Computed values

DD-r²SCANH with spin-orbit coupling gives Cs$_{2}$AcF$_{5}$ in Pnma, orthorhombic an excess of the smallest direct bandgap over the fundamental bandgap at the DD-r2SCANH level of 0.02 eV. r²SCAN+rVV10 predicts that TlTaWMoSe$_{6}$ in P$\bar{6}$, hexagonal has a mass density of 7.63 g/cm3, a decomposition energy (negative if stable) of -2 meV atom⁻¹ and an E$_{coh}$ of 4.83 eV/atom. vdW-DF-cx predicts that erbium dichloride (ErCl$_{2}$) in P6$_{3}$/mmc, hexagonal has a V/N of 24.7 Å³ per atom. r²SCAN gives YAg$_{3}$Sc$_{2}$S$_{6}$ in P31m, trigonal a V/N of 21.6 Å³ per atom. r²SCAN predicts that the neutral O vacancy in Na$_{2}$TiTeO$_{6}$ in R3, rhombohedral (O-rich chemical potentials) has a defect formation enthalpy ΔH$_{f}$ of 2.81 eV. r²SCAN predicts that NiAu$_{7}$In in P312, trigonal (slab: large) (remark: −0.19 eV on another face) has an adsorption energy E$_{ads}$ of H at the r2SCAN level of 0.10 eV. PBEsol predicts that TiW$_{2}$C$_{3}$ in P6$_{3}$/mmc, hexagonal has a net magnetic moment μ of 0.00 μ_B/atom. r²SCAN+rVV10 predicts that LiBaTeI in P$\bar{3}$m1, trigonal has an effective mass of electrons of 0.66 m_e. r²SCAN+rVV10 predicts that B$_{3}$ON$_{2}$F in P2$_{1}$/c, monoclinic has a V/N of 9.8 Å³ per atom. r²SCAN gives BeCN$_{2}$ in Pmma, orthorhombic a net magnetic moment μ of 0.00 μ_B/atom. r²SCAN gives CaBi$_{2}$O$_{6}$ in P4$_{2}$/mnm, tetragonal a V/N of 14.1 Å³ per atom. RPBE gives the (010) Mo$_{4}$O$_{7}$ surface in P$\bar{1}$, triclinic a DFT-RPBE adsorption energy E$_{ads}$ of H of -0.50 eV. r²SCAN predicts that the (100) Mg$_{3}$InN surface in Pm$\bar{3}$m, cubic has a specific surface energy of 0.76 J/m2. PBEsol gives Zr$_{2}$Mo$_{2}$C$_{3}$As in P6$_{3}$/mmc, hexagonal a computed band gap E$_{g}$ of 0.00 eV. r²SCAN+rVV10 predicts that the (0001) surface of Bi12Se19 in R-3m has a specific surface energy of 0.15 J/m2. r²SCAN predicts that the neutral Na vacancy in Na$_{2}$Ag$_{3}$MgTe$_{4}$ in P$\bar{3}$m1, trigonal has a change in total cell magnetization due to one vacancy of 0.00 μB.